Relaxed structures from a DFT study of an ordered monolayer of the thiol C10H5F17S (R-SH → RS* + ½ H2, R = 1H,1H,2H,2H-perfluorodecyl) on bare Pd(111)

They can include metastable forms, forms that only their symmetry keeps from distorting, and reference structures, such as a clean host or a free molecule. Many lattices were held, and may come from another functional. Learned potentials proposed many of the starting structures, and made any amorphous part.

A slab (10 C, 17 F, 4 H, 16 Pd and 1 S atoms), relaxed in rev-vdW-DF2 with the first 8 atoms held:
48
Lattice="-5.5019 0 0 0 -4.7647 0 0 0 42" pbc="T T F"
Pd -2.751 -3.176 1
Pd 0 -3.176 1
Pd -4.126 -0.794 1
Pd -1.375 -0.794 1
Pd -4.126 -3.97 3.246
Pd -1.375 -3.97 3.246
Pd -2.751 -1.588 3.246
Pd 0 -1.588 3.246
Pd -5.492 -4.756 5.534
Pd -4.117 -2.395 5.501
Pd -1.363 -2.393 5.487
Pd -2.753 -0.036 5.519
Pd -2.672 -3.232 7.734
Pd -5.456 -3.242 7.824
Pd -4.006 -0.836 7.837
Pd -1.313 -0.829 7.778
S -5.063 -1.834 9.605
H -3.287 -3.496 9.972
C -3.92 -2.876 10.637
H -2.278 -1.493 11.028
H -4.603 -3.542 11.19
C -3.072 -2.024 11.579
F -1.6 -3.854 12.019
H -3.69 -1.28 12.106
C -2.442 -2.929 12.626
F -0.51 -1.647 13.08
F -3.436 -3.643 13.262
C -1.615 -2.169 13.712
F -2.397 -1.145 14.159
F -0.352 -4.011 14.505
C -1.145 -2.997 14.959
F -4.729 -1.672 15.454
F -2.253 -3.509 15.563
C -0.346 -2.184 16.043
F -1.147 -1.167 16.473
F -4.597 -4.025 16.885
C -5.412 -3.015 17.307
F -3.507 -1.685 17.843
F -1.03 -3.534 17.885
C -4.64 -2.198 18.405
F -5.445 -1.183 18.833
F -3.391 -4.033 19.28
C -4.22 -3.022 19.67
F -5.335 -3.544 20.257
F -2.331 -1.662 20.302
C -3.46 -2.225 20.784
F -4.245 -1.268 21.319
F -3.119 -3.099 21.759

A slab (10 C, 17 F, 4 H, 16 Pd and 1 S atoms), relaxed in rev-vdW-DF2 with the first 8 atoms held:
48
Lattice="2.7509 4.7647 0 -2.7509 4.7647 0 0 0 42" pbc="T T F"
Pd 0 1.589 1
Pd -1.375 3.971 1
Pd 1.376 3.971 1
Pd 0 6.354 1
Pd 0 3.177 3.246
Pd -1.375 5.559 3.246
Pd 1.376 5.559 3.246
Pd 0 7.942 3.246
Pd -1.36 2.369 5.492
Pd -2.737 4.759 5.509
Pd 0.018 4.76 5.489
Pd 1.375 2.384 5.569
Pd -1.31 3.936 7.73
Pd 1.435 3.906 7.839
Pd 0.065 6.319 7.774
Pd 0.096 1.574 7.855
S 1.757 5.329 9.611
H -1.522 4.446 10.191
C -2.502 4.456 10.699
H -0.109 8.185 10.803
H 0.718 1.422 11.949
C -2.459 5.173 12.043
H 2.026 5.276 12.453
F -0.296 4.352 12.644
C -1.624 4.401 13.049
F 0.7 7.854 13.135
F -0.939 6.184 14.43
C -1.679 5.033 14.475
F -0.235 0.59 14.741
F 0.005 3.55 15.291
C -1.167 4.146 15.655
F 0.651 7.941 15.879
C -0.927 4.959 16.991
F 0.377 5.359 17.028
F -1.725 6.065 16.986
F -0.656 2.917 18.183
C -1.242 4.144 18.29
F 0.155 8.758 18.386
C -0.726 4.822 19.607
F -1.008 6.156 19.569
F 0.627 4.662 19.671
F -1.556 2.877 20.743
C -1.365 4.22 20.908
F -2.569 4.82 21.115
F 0.552 3.581 22.212
C -0.515 4.407 22.208
F -0.09 5.687 22.318
F -1.289 4.112 23.276

A slab (10 C, 17 F, 4 H, 16 Pd and 1 S atoms), relaxed in rev-vdW-DF2 with the first 8 atoms held:
48
Lattice="-5.5019 0 0 0 -4.7647 0 0 0 42" pbc="T T F"
Pd -2.751 -3.176 1
Pd 0 -3.176 1
Pd -4.126 -0.794 1
Pd -1.375 -0.794 1
Pd -4.126 -3.97 3.246
Pd -1.375 -3.97 3.246
Pd -2.751 -1.588 3.246
Pd 0 -1.588 3.246
Pd -5.499 -4.76 5.529
Pd -4.132 -2.394 5.5
Pd -1.377 -2.402 5.495
Pd -2.769 -0.024 5.508
Pd -1.361 -0.823 7.725
Pd -2.72 -3.23 7.761
Pd -0.002 -3.233 7.844
Pd -4.064 -0.831 7.835
S -4.627 -2.126 9.64
H -0.94 -0.499 9.995
C -0.301 -1.117 10.654
H -1.932 -2.52 11.031
H -5.137 -0.444 11.221
C -1.138 -1.991 11.585
H -0.512 -2.739 12.097
F -2.606 -0.168 12.063
C -1.766 -1.106 12.65
F -3.695 -2.396 13.093
F -0.767 -0.407 13.296
C -2.591 -1.878 13.728
F -1.807 -2.905 14.167
F -3.857 -0.043 14.533
C -3.061 -1.058 14.98
F -4.979 -2.385 15.478
F -1.953 -0.546 15.586
C -3.856 -1.877 16.063
F -3.053 -2.896 16.483
F -5.104 -0.039 16.914
C -4.287 -1.05 17.331
F -0.688 -2.38 17.877
F -3.165 -0.531 17.905
C -5.053 -1.87 18.432
F -4.245 -2.887 18.849
F -0.792 -0.035 19.316
C -5.462 -1.046 19.701
F -4.341 -0.527 20.28
F -1.852 -2.394 20.355
C -0.713 -1.839 20.822
F -5.431 -2.803 21.349
F -1.034 -0.963 21.802

A slab (10 C, 17 F, 4 H, 20 Pd and 1 S atoms), relaxed in rev-vdW-DF2 with the first 10 atoms held:
52
Lattice="-6.8773 2.3824 0 0 -4.7647 0 0 0 42" pbc="T T F"
Pd -2.751 -3.176 1
Pd 0 -3.176 1
Pd -4.126 -0.794 1
Pd -1.375 -0.794 1
Pd -5.502 1.589 1
Pd -1.375 -3.97 3.246
Pd -5.502 -1.588 3.246
Pd -2.751 -1.588 3.246
Pd 0 -1.588 3.246
Pd -4.126 0.795 3.246
Pd -4.107 -2.404 5.528
Pd -1.367 -2.392 5.504
Pd -5.512 -0.019 5.532
Pd -2.751 -0.014 5.49
Pd -6.869 2.374 5.497
Pd -2.801 -3.157 7.811
Pd -6.808 -0.751 7.836
Pd -4.132 -0.771 7.78
Pd -1.383 -0.825 7.757
Pd -5.489 1.621 7.774
S -1.366 -3.815 9.467
H -3.549 -1.794 10.365
H -1.086 -1.744 10.722
C -1.635 -2.676 10.917
H -3.672 -3.402 11.121
C -3.125 -2.448 11.15
H -1.174 -3.213 11.758
F -5.406 -0.681 12.089
C -3.353 -1.806 12.502
F -2.779 -0.544 12.533
F -5.494 -2.833 12.577
C -4.861 -1.66 12.883
F -2.75 -2.543 13.498
F -0.559 -4.256 14.223
F -6.858 0.266 14.173
C -5.118 -1.338 14.399
C -6.594 -0.938 14.754
F -4.287 -0.318 14.758
F -4.795 -2.447 15.125
F -1.704 -1.55 16.078
F -2.33 -3.674 16.195
C -6.869 -0.82 16.3
C -1.448 -2.749 16.674
F -5.982 0.082 16.81
F -6.649 -2.03 16.886
F -3.52 -1.024 17.962
C -1.704 -2.59 18.213
F -4.053 -3.127 18.277
C -3.163 -2.163 18.591
F -0.858 -1.645 18.711
F -1.459 -3.771 18.848
F -3.207 -1.952 19.927

A slab (10 C, 17 F, 4 H, 20 Pd and 1 S atoms), relaxed in rev-vdW-DF2 with the first 10 atoms held:
52
Lattice="-6.8773 2.3824 0 0 -4.7647 0 0 0 42" pbc="T T F"
Pd -2.751 -3.176 1
Pd 0 -3.176 1
Pd -4.126 -0.794 1
Pd -1.375 -0.794 1
Pd -5.502 1.589 1
Pd -1.375 -3.97 3.246
Pd -5.502 -1.588 3.246
Pd -2.751 -1.588 3.246
Pd 0 -1.588 3.246
Pd -4.126 0.795 3.246
Pd -4.125 -2.405 5.505
Pd -1.378 -2.404 5.493
Pd -5.509 -0.017 5.492
Pd -2.749 -0.008 5.524
Pd -0.005 -0.007 5.52
Pd -4.151 -0.831 7.749
Pd -2.81 -3.246 7.844
Pd -6.842 -0.86 7.824
Pd -1.369 -0.835 7.778
Pd -5.505 1.547 7.769
S -1.502 -2.348 9.495
H -3.86 -0.371 10.225
H -1.433 -0.336 10.843
C -2 -1.275 10.933
H -4.058 -1.987 10.968
C -3.503 -1.039 11.036
H -1.637 -1.839 11.803
F -5.803 0.809 11.926
F -5.976 -1.348 12.368
C -3.797 -0.386 12.375
F -3.203 0.866 12.424
C -5.312 -0.203 12.711
F -3.246 -1.129 13.398
F -0.445 -0.667 13.976
F -1.03 -2.804 14.067
C -5.59 0.102 14.231
C -0.184 -1.861 14.58
F -4.744 1.1 14.616
F -5.305 -1.024 14.946
F -2.171 -0.064 15.885
F -2.798 -2.189 16.024
C -0.458 -1.71 16.125
C -1.918 -1.258 16.493
F -6.456 1.594 16.612
F -0.226 -2.904 16.738
F -3.998 0.475 17.755
C -2.178 -1.086 18.031
F -4.525 -1.626 18.093
C -3.639 -0.655 18.4
F -1.331 -0.14 18.524
F -1.939 -2.264 18.674
F -3.689 -0.428 19.731

A slab (10 C, 17 F, 4 H, 20 Pd and 1 S atoms), relaxed in rev-vdW-DF2 with the first 10 atoms held:
52
Lattice="-6.8773 2.3824 0 0 -4.7647 0 0 0 42" pbc="T T F"
Pd -2.751 -3.176 1
Pd 0 -3.176 1
Pd -4.126 -0.794 1
Pd -1.375 -0.794 1
Pd -5.502 1.589 1
Pd -1.375 -3.97 3.246
Pd -5.502 -1.588 3.246
Pd -2.751 -1.588 3.246
Pd 0 -1.588 3.246
Pd -4.126 0.795 3.246
Pd -6.859 -2.368 5.544
Pd -4.125 -2.416 5.525
Pd -1.357 -2.388 5.495
Pd -5.489 -0.008 5.506
Pd -2.728 -0.022 5.481
Pd -4.035 -0.836 7.739
Pd -2.68 -3.216 7.763
Pd -6.828 -0.855 7.838
Pd -1.342 -0.823 7.777
Pd -5.39 1.561 7.845
S -6.447 0.566 9.611
H -4.725 -1.117 10.044
H -3.716 1.19 10.622
C -5.24 -0.369 10.674
F -2.396 -0.924 11.139
H -5.874 -0.898 11.404
C -4.239 0.557 11.362
C -3.194 -0.291 12.07
H -4.737 1.211 12.095
F -1.655 -3.273 12.318
F -3.816 -1.28 12.816
F -0.294 -0.793 12.886
C -2.279 0.509 13.045
C -1.172 -0.291 13.812
F -3.107 -3.685 13.97
F -6.472 -0.94 14.15
F -1.768 -1.317 14.478
C -0.344 -4.218 14.857
F -5.519 1.261 14.997
F -1.203 -3.561 15.684
F -4.355 -1.277 15.842
C -6.272 2.085 15.778
F -0.19 -1.036 16.598
C -5.28 -1.849 16.667
F -3.836 1.079 17.134
F -5.98 -0.878 17.319
C -4.519 -2.679 17.755
F -2.523 -1.329 17.848
C -3.478 -1.89 18.617
F -5.421 1.559 18.631
F -4.083 -0.93 19.348
F -2.888 -2.767 19.462

A slab (10 C, 17 F, 4 H, 24 Pd and 1 S atoms), relaxed in rev-vdW-DF2 with the first 12 atoms held:
56
Lattice="-1.3755 7.1471 0 -5.5019 0 0 0 0 42" pbc="T T F"
Pd -5.502 1.589 1
Pd -2.751 1.589 1
Pd -4.126 3.971 1
Pd -1.375 3.971 1
Pd -5.502 6.354 1
Pd -2.751 6.354 1
Pd -4.126 0.795 3.246
Pd -1.375 0.795 3.246
Pd -5.502 3.177 3.246
Pd -2.751 3.177 3.246
Pd -4.126 5.559 3.246
Pd -1.375 5.559 3.246
Pd -2.757 0.011 5.503
Pd -0.011 0.008 5.487
Pd -4.112 2.379 5.532
Pd -1.381 2.398 5.498
Pd -5.506 4.758 5.487
Pd -2.759 4.789 5.535
Pd -5.55 6.336 7.723
Pd -5.542 1.605 7.763
Pd -2.826 1.614 7.849
Pd -4.183 3.958 7.786
Pd -1.408 3.972 7.786
Pd -2.789 6.3 7.822
S -1.76 0.559 9.589
H -5.437 7.019 10.098
H -3.961 4.922 10.241
C -4.486 6.993 10.66
F -6.399 4.775 11.149
C -4.138 5.58 11.116
H -3.181 0.542 11.51
F -4.518 2.768 11.607
H -3.224 5.576 11.731
C -5.272 4.989 11.931
F -1.396 2.324 12.589
C -4.905 3.635 12.598
F -5.643 5.866 12.931
C -6.028 2.94 13.448
F -3.83 3.863 13.417
F -4.467 1.178 13.84
F -1.404 0.067 13.985
F -1.212 3.873 14.165
C -5.451 1.888 14.466
C -1.015 0.875 15.018
F -2.095 1.585 15.462
F -4.907 2.575 15.511
F -3.5 5.399 15.724
F -6.301 6.409 15.737
C -1.878 7.112 16.192
C -2.937 6.101 16.749
F -5.613 0.756 17.233
F -1.487 4.222 17.168
F -3.912 6.808 17.394
C -2.373 5.05 17.764
F -3.41 4.313 18.223
F -1.772 5.659 18.809

A slab (10 C, 17 F, 4 H, 24 Pd and 1 S atoms), relaxed in rev-vdW-DF2 with the first 12 atoms held:
56
Lattice="-8.2528 0 0 0 -4.7647 0 0 0 42" pbc="T T F"
Pd -5.502 -3.176 1
Pd -2.751 -3.176 1
Pd 0 -3.176 1
Pd -6.877 -0.794 1
Pd -4.126 -0.794 1
Pd -1.375 -0.794 1
Pd -6.877 -3.97 3.246
Pd -4.126 -3.97 3.246
Pd -1.375 -3.97 3.246
Pd -5.502 -1.588 3.246
Pd -2.751 -1.588 3.246
Pd 0 -1.588 3.246
Pd -6.871 -2.417 5.518
Pd -4.13 -2.367 5.542
Pd -1.386 -2.398 5.491
Pd -5.501 -0.008 5.503
Pd -2.76 -0.001 5.5
Pd -0.01 -0.024 5.48
Pd -6.944 -0.835 7.728
Pd -5.592 -3.202 7.823
Pd -2.754 -3.208 7.784
Pd -0.06 -3.213 7.767
Pd -4.142 -0.853 7.838
Pd -1.395 -0.832 7.766
S -4.533 -4.175 9.598
H -6.129 -1.2 10.059
H -7.423 -3.764 10.254
C -5.758 -0.344 10.648
F -0.172 -1.292 11.04
C -6.909 -4.223 11.122
F -1.547 -3.733 11.392
H -5.158 -0.725 11.49
H -6.555 -3.418 11.785
C -7.915 -0.312 11.874
C -0.871 -4.274 12.453
F -2.442 -1.287 12.551
F -3.806 -3.714 12.913
F -7.278 -0.958 12.918
F -0.35 -3.269 13.221
C -1.891 -0.31 13.334
C -3.071 -4.23 13.948
F -4.593 -1.28 14.141
F -1.204 -0.874 14.368
F -5.957 -3.66 14.495
F -2.539 -3.216 14.684
C -4.043 -0.272 14.884
C -5.221 -4.202 15.509
F -6.756 -1.257 15.696
F -3.316 -0.793 15.911
F -8.154 -3.644 16.112
F -4.684 -3.207 16.272
C -6.194 -0.253 16.427
C -7.381 -4.213 17.059
F -5.486 -0.782 17.466
F -8.14 -0.32 17.764
F -6.93 -3.259 17.9

A slab (10 C, 17 F, 4 H, 24 Pd and 1 S atoms), relaxed in rev-vdW-DF2 with the first 12 atoms held:
56
Lattice="-1.3755 7.1471 0 -5.5019 0 0 0 0 42" pbc="T T F"
Pd -5.502 1.589 1
Pd -2.751 1.589 1
Pd -4.126 3.971 1
Pd -1.375 3.971 1
Pd -5.502 6.354 1
Pd -2.751 6.354 1
Pd -4.126 0.795 3.246
Pd -1.375 0.795 3.246
Pd -5.502 3.177 3.246
Pd -2.751 3.177 3.246
Pd -4.126 5.559 3.246
Pd -1.375 5.559 3.246
Pd -0.006 0.024 5.536
Pd -4.134 2.39 5.488
Pd -1.379 2.393 5.504
Pd -5.505 4.781 5.499
Pd -2.735 4.762 5.533
Pd -4.127 7.141 5.488
Pd -2.791 1.573 7.728
Pd -5.531 1.538 7.82
Pd -4.16 3.99 7.761
Pd -1.447 3.999 7.849
Pd -2.801 6.344 7.787
Pd -5.528 6.359 7.789
S -5.855 2.956 9.58
H -2.633 2.243 10.131
H -1.147 0.16 10.241
C -1.672 2.228 10.676
C -1.293 0.819 11.12
F -4.916 7.143 11.251
H -1.733 2.922 11.529
H -0.354 0.827 11.696
F -2.926 5.174 11.656
C -2.384 0.223 11.985
F -5.299 4.651 12.603
C -3.35 6.025 12.646
F -2.72 1.098 12.997
C -4.467 5.298 13.477
F -2.29 6.285 13.472
F -2.877 3.571 13.915
F -5.293 2.413 14.015
F -5.194 6.218 14.169
C -3.888 4.268 14.515
C -4.948 3.238 15.05
F -6.053 3.931 15.457
F -3.378 4.976 15.563
F -0.665 0.706 15.803
F -3.388 1.613 15.812
C -4.456 2.346 16.244
C -5.541 1.368 16.817
F -5.587 6.535 17.141
F -4.055 3.149 17.271
F -0.963 2.104 17.502
C -4.987 0.278 17.795
F -1.911 6.765 18.335
F -4.267 0.841 18.79
